DFT results

According to PBEsol, a neutral v_Ti center in Ti₂MnCo (Fm-3m, No. 225) (32-atom cell, from the pure elements) has a formation enthalpy of 4.06 eV.

According to MACE-MPA-0 (machine-learned potential), a neutral v_Rb center in RbMgBO₃ (P6₃/mmc, No. 194) (36-atom cell, from the pure elements) has a formation enthalpy of 2.21 eV.

According to PBEsol, a neutral v_N center (next to 2 In and 4 Sc) in BiSc₂InN₄ (P4/mmm, No. 123) (32-atom cell, from the pure elements) has a formation enthalpy of 2.49 eV.

At the PBE level, a neutral v_Te center in Cs₂MnTe₂ (C2/c, No. 15) (30-atom cell, from the pure elements) shows a formation enthalpy of 3.47 eV.

At the PET-OMat-S (machine-learned potential) level, a neutral v_Al center (site 1 of 6) in Al₆N₅P (P3m1, No. 156) (36-atom cell, from the pure elements) (remark: doubtful: the cell isn't fully relaxed) shows a formation enthalpy of 6.47 eV.

According to PBE, a neutral Nᵢ center in LaAuAl₃ (I4mm, No. 107) (25-atom cell, from the pure elements) (remark: doubtful: it includes the strain energy of another functional's geometry) has a formation enthalpy of -0.72 eV.

According to r2SCAN, a neutral Au-on-Sb antisite in Y3Au3Sb4 (I-43d) (40-atom cell, from the pure elements) has a formation enthalpy of 1.26 eV.

According to PET-OMat-S (machine-learned potential), a neutral N vacancy (site 2 of 8) in GeSi5N8 (Pm) (28-atom cell, from the pure elements) has a formation enthalpy of 4.58 eV.

At the PBE level, a neutral W_Mo center in WMoGe₂Si₂ (Cm, No. 8) (36-atom cell, from the pure elements) shows a formation enthalpy of 0.55 eV.

At the PET-MAD-S 1.6+D3(BJ) (machine-learned potential) level, a neutral Bi_Sb center (site 3 of 3) in BiSbTe₃ (P1, No. 1) (30-atom cell, from the pure elements) shows a formation enthalpy of -0.33 eV.

According to SevenNet-l3i5 (machine-learned potential), a neutral v_Si center in GeSi₂O₆ (C2, No. 5) (36-atom cell, from the pure elements) has a formation enthalpy of 15.22 eV.

At the LDA level, a neutral v_O center (site 1 of 2) in PbSb₂O₃S₃ (Cm, No. 8) (27-atom cell, from the pure elements) (remark: doubtful: it includes the strain energy of another functional's geometry) shows a formation enthalpy of 3.12 eV.